Computed values

With HSE06 (relaxed in HSE06), we obtain for interstitial O in amorphous In-Ga-Zn oxide (In:Ga:Zn = 1:4:1) (at a site where it rests at charge 0 as a peroxide ion, with O bonded to Ga at 1.95 Å, Ga at 2.09 Å, and O bonded to Ga at 1.92 Å, Ga at 1.96 Å) (remark: a learned potential made the glass; not checked against measurements, and a related check on crystals missed; one site in one model) a transition level below conduction band (0/-1) of 1.34 eV, a transition level below conduction band (-1/-2) of 1.68 eV, a transition level above valence band (0/-2) of 1.30 eV, a transition level above valence band (0/-1) of 1.47 eV and a transition level above valence band (-1/-2) of 1.13 eV.

Calculations on the vapor-phase abstraction reaction of Al(CH3)2Cl with hydrogen atoms producing Al(CH3)2 and HCl with ωB97X-D3(BJ) yield a reaction entropy at 298 K and 1 bar of 34.1 J/(mol K) and a zero-point contribution to the reaction enthalpy of 10.7 kJ/mol.

With r²SCAN+rVV10, we obtain for Al-doped rutile TiO2 with 2 Al replacing Ti and 1 O vacancy per 24 formula units (lowest arrangement found, stress-free, space group Amm2) (remark: not checked against measurements) a calculated band gap of 2.3 eV.

With HSE06 on r²SCAN+rVV10 geometries, we obtain for layered hexagonal (held flat) AlN with Be on 8.33% of the cation sites and O on 8.33% of the anion sites (stress-free, one quasi-random Al44Be4N44O4 cell) (remark: not checked against measurements) an energy relative to the wurtzite phase of 219.4 meV per formula unit.

Calculations on MoO2Cl2 adsorbed on a full inhibitor layer of acetylacetone (enol) (bound by Hacac + OH* → C5H7O2* + H2O; 3.3 per nm²), less one molecule per cell, on amorphous HfO2 with 6.7 OH/nm² (1.19 nm² cell) with transition-state theory on r²SCAN+rVV10 (remark: not checked against measurements; one patch of a glass that a learned potential made; with estimated vibrations) yield a Arrhenius activation energy of molecular desorption (400 °C) of 1.21 eV, a log10 of the prefactor of molecular desorption in s⁻¹ (400 °C) of 17.9, a log10 of the rate constant of molecular desorption in s⁻¹ (250 °C) of 6.3, a log10 of the rate constant of molecular desorption in s⁻¹ (400 °C) of 8.9 and a log10 of the rate constant of molecular desorption in s⁻¹ (550 °C) of 10.5.

With r²SCAN+rVV10, we obtain for the added Hf atom (originally bonded to 6 F) carrying 3 Cl (the surface has 3 F fewer) on (100) surface of HfF4 with one extra HfF4 unit (1.52 nm² cell) a Bader charge of the Hf atom of 2.66 e, a total Bader charge of the ligands of -1.80 e, an outward displacement of the Hf atom of 0.19 Å, a length of the Hf atom's shortest bond to the surface of 2.05 Å and a number of the Hf atom's remaining bonds to the surface of 3.

With rev-vdW-DF2//r²SCAN+rVV10, we obtain for the reaction HfCp(NMe2)3 → Hf(NMe2)3* + C5H5* (HfCp(NMe2)3 = (cyclopentadienyl)tris(dimethylamido)hafnium) on bare Mo(110) (1.12 nm² cell) (remark: not checked against measurements) a reaction energy (from the separated reactants to the adsorbed products) of -3.46 eV.

With DD-PBE0 on r²SCAN+rVV10 geometries, we obtain for TiO2 crystallized in the anatase phase ((112) film at +0.5% biaxial strain, space group C2/c) (remark: not checked against measurements) a calculated band gap of 3.5 eV.

With r²SCAN, we obtain for an extra Cu atom in amorphous Hf2Si2O5N2 (charge +1, mean over cells' lowest sites) (remark: this method missed its lab check; a learned potential made the glass) a distance from Cu to its nearest atom of 1.90 Å.

With one-shot HSE06 on r²SCAN+rVV10 orbitals and geometries, we obtain for a freestanding (100)-oriented Hf0.5Zr0.5O2 thin film 4 cation layers thick, cut from the ferroelectric orthorhombic Pca2_1 phase (polar axis c, Hf and Zr in alternate planes, bare) (remark: this method missed its lab check; it may have no barrier to the lower form; only metastable; the k-mesh can miss a band edge) an ionisation energy (from the bulk band edge, polarization's positive face) of 8.53 eV and an ionisation energy (from the bulk band edge, polarization's negative face) of 8.58 eV.

With HSE06, we obtain for polar o-ZrO2 co-doped on the cation sublattice with Lu (3.12%) and Nb (3.12%) (stress-free, one quasi-random Zr30LuNbO64 cell) (remark: not checked against measurements) a mean optical permittivity of 4.70.

Calculations on the gas-phase dissociative ionization e⁻ + AlMe3(NCMe) → AlMe3⁺ + MeCN + 2 e⁻ (NCMe: acetonitrile) with CCSD(T)//ωB97X-D3(BJ) (remark: not checked against measurements) yield a thermochemical threshold energy at 0 K of 9.71 eV.

With CCSD(T)//ωB97X-D3(BJ), we obtain for dissociative electron ionisation of an isolated SeOBr2 molecule giving neutral SeBr2, O⁺ and 2 outgoing electrons (remark: not checked against measurements) a thermochemical threshold energy at 0 K of 17.04 eV.

With r²SCAN, we obtain for tetragonal Ti2CN [I41/amd] (an ordered alloy) a bulk modulus of 280 GPa.

Calculations on Al_Si in Si-I (charge -1, no free-carrier scattering, 1e20 defects/cm³) with PBEsol (partly with r²SCAN force constants) + T-matrix and Boltzmann transport (remark: the same calculation in r2SCAN missed its lab check on dopants that give free carriers) yield a reduction of the lattice thermal conductivity at 300 K of 18 % and an added thermal resistivity at 300 K of 1.6 m K/kW.

With B3LYP-D4/C-PCM, we obtain for the first intermediate in the aqueous cleavage of the Si-O bond of Si(OH)2F-OSi(OH)3 (a cluster model of SiO2) by HF with acetic acid (3 further explicit waters, etchant at 1 mol/L, its parts already together, associative path; at this point: adduct) a Si-O distance (bond to the leaving group) of 1.655 Å.